DFT results

Within PW91, substitutional rhodium on the iridium site in rutile-type IrO2 (sublattice concentration 1/8) is found to have a D(E) averaged from about 0.4 eV below to about 0.4 eV above EF of 0.476 states/eV per atom.